AlRh2Sc3 (No. 123)
functional: DFT (PBEsol)
bulk modulus B_0: 116 GPa

HfAgZn (I4mm), (110) surface, 10.8 Å film
functional: PET-OMAD-S (machine-learned potential)
surface energy σ: 1.6 J/m^2

Au3CuPd2Sn6 (No. 12), (1 1 0) face, 8.2 Å film
functional: PET-OMat-S (machine-learned potential)
surface energy σ: 0.7 J/m^2

GaPd9Ta2 (No. 123), neutral vacant Pd site (Va(Pd)) (site 3 of 4), 24-atom cell, from the pure elements
functional: SOGGA
remark: doubtful: it includes the strain energy of another functional's geometry
E_form: 2.8 eV

Bi9La2Sr (No. 123), Ge substitutional on Bi (Ge(Bi)) (site 2 of 4), 1 in 18
functional: SCAN+rVV10
remark: doubtful: it includes the strain energy of another functional's geometry
substitution energy: 0.5 eV

CuPd2Sc3 (No. 164)
functional: HSE06 hybrid DFT
DOS within ~0.4 eV of E_F: 0.528 states/eV per atom

ordered Hf0.75Zr0.25N (No. 160), neutral vacant Hf site (Va(Hf)) (site 1 of 3), 32-atom cell, from the pure elements
functional: rMS-RPBEl
remark: doubtful: it includes the strain energy of another functional's geometry
E_form: 2.9 eV

CrHf2N3 (No. 139)
functional: r2SCAN meta-GGA
unit-cell edge length a: 3.165 angstrom
cell parameter along the c axis: 13.22 angstrom
mass density: 11.31 g/cm³
mean NN distance: 2.128 angstrom
separation of the closest pair of atoms: 2.082 angstrom

In5N2P2Sb (No. 119)
functional: vdW-DF3-opt2
remark: doubtful
DOS within ~0.2 eV of E_F: 0.150 states/eV per atom

Ti2CrCo (Fm-3m), (110) surface, 6.3 Å film
functional: MACE-MPA-0 (machine-learned potential)
surface energy σ: 2.1 J/m^2

Mo3N4V (No. 187)
functional: PET-OMAD-S (machine-learned potential)
C44: 140.5 GPa
highest Γ-point phonon frequency of the simulation cell: 577.3 1/cm
enthalpy of mixing ΔH_mix from the P-6m2 end members MoN and VN: -19.55 meV/atom
Poisson's ratio (Voigt–Reuss–Hill average): 0.295
polycrystalline longitudinal sound velocity: 7.867 km/s
S-wave velocity of the polycrystalline material: 4.241 km/s

Co2Ni3Pt2 (No. 12), (1 0 0) face, 8.0 Å film
functional: r2SCAN meta-GGA
DOS within ~0.2 eV of E_F: 0.937 states/eV per atom
spin polarization around the Fermi energy: -70.20 %
largest atomic spin magnetic moment: 2.188 μ_B